DFT results

1. Ba2CuSi (R3m), (0001) surface: r²SCAN+rVV10 surface energy 0.3 J m-2
2. Ba2IrO6 (Fm-3m, no. 225), (210) facet: r2SCAN surface energy 0.5 J m-2
3. CuSc31Se32S16 (C2/m, no. 12), (131) facet: r2SCAN surface energy 0.5 J m-2
4. TbNiIrAs2 (P4/nmm, no. 129), (112) facet, nonmagnetic calculation: r2SCAN surface energy 0.9 J m-2
5. B19 WIr (Pmma), (111) surface: r2SCAN surface energy 3.2 J m-2
6. CuAl3PN5 (P21), (102) surface: r2SCAN surface energy 2.0 J m-2
7. Ti6C2N (P4_2/mnm, no. 136), (211) facet: r2SCAN surface energy 2.8 J m-2
8. PtTe4 (P4/nbm, no. 125), (001) facet: r²SCAN+D4 (remark: perhaps lowered by a distortion) surface energy 0.2 J m-2
9. Na2Sr5Ca4Sn3O4 (Cmmm, no. 65), (100) facet: r²SCAN+rVV10 surface energy 0.9 J m-2
10. L12 Hf3Al, (100) facet: r2SCAN surface energy 2.0 J m-2
11. HfSn2O6 (Pmma), (101) surface: r2SCAN surface energy 1.5 J m-2
12. RbScAl4CTeSe5 (Cm, no. 8), (010) facet: r²SCAN+rVV10 surface energy 0.7 J m-2
13. Ag3InSb2S6 (R3), (11-20) surface: r²SCAN+rVV10 surface energy 0.5 J m-2
14. ordered Sn0.1Si0.9 (P2/c, no. 13), (11-3) facet: r2SCAN surface energy 1.4 J m-2
15. Y11AgNb3ReO28 (P1, no. 1), (010) facet: r2SCAN surface energy 1.0 J m-2
16. V12Co8ZnSi3 (R-3m, no. 166), (01-12) facet: r2SCAN surface energy 2.6 J m-2
17. NiPb2Bi2 (P4bm, no. 100), (001) facet, nonmagnetic calculation: r2SCAN surface energy 0.2 J m-2
18. LiC32O4N2H33 (P1, no. 1), (010) facet: r²SCAN+D4 (remark: may be polar) surface energy 0.1 J m-2
19. CsSc2SbTe2 (P-3m1, no. 164), (0001) facet: r2SCAN surface energy 0.4 J m-2
20. Mo3N3H (P321), (0001) surface, another cut: r2SCAN surface energy 0.1 J m-2
21. Sb2SiO5 (P2_1, no. 4), (011) facet: r2SCAN (remark: perhaps lowered by a distortion) surface energy 0.1 J m-2
22. Co2HfGe (Cmcm), (112) surface: r2SCAN surface energy 2.1 J m-2
23. IrPdGa2 (Fm-3m, no. 225), (111) facet: r2SCAN surface energy 0.9 J m-2
24. TaVO3 (R3c, no. 161), (01-18) facet: r2SCAN surface energy 1.5 J m-2
25. Ca3SnTe4 (I4/mmm), (001) surface: r²SCAN+rVV10 surface energy 0.4 J m-2
26. yttrium carbonate (Amm2, no. 38), (102) facet: r2SCAN surface energy 0.5 J m-2
27. Pd7B4 (C2/c, no. 15), (011) facet: r2SCAN surface energy 1.5 J m-2
28. ThCr2Si2-type NdCo2Si2, (001) facet, another termination, nonmagnetic calculation: r2SCAN surface energy 1.8 J m-2
29. Y3PdCu (R3), (2-1-16) surface: r2SCAN surface energy 1.1 J m-2
30. ZnGaGeN3 (Cc), (010) surface: r²SCAN+rVV10 surface energy 2.0 J m-2
31. HfGeSe4 (P2_1/c, no. 14), (012) facet: r²SCAN+rVV10 surface energy 0.4 J m-2
32. Zn5Ga3Al2As5S5 (Pmm2, no. 25), (010) facet, alternative slab cut: r2SCAN surface energy 0.6 J m-2